RPBE gives Al-site Cu at the coincidence interface of RhAl(110) on O-terminated α-quartz SiO2(0001) (one solute atom per 1.25 nm², with SiO2 strained 0.9% and -1.1% to fit a 10:6 surface-cell match at 0° rotation) (remark: not checked against measurements; an idealized interface, with no sites tried inside the SiO2; the partner has distorted) a segregation energy from a substitutional site in bulk RhAl (negative if bound) (most stable site) of 0.71 eV. r²SCAN predicts that Rh-substituting Zn at the [001] symmetric tilt Σ5 (310) grain boundary in CsCl-type RhAl (replacing Rh at the most compressed boundary site, coverage of one solute atom per 0.84 nm²) (remark: not checked against measurements) has a segregation energy from a substitutional site in bulk RhAl (negative if bound) of -0.28 eV.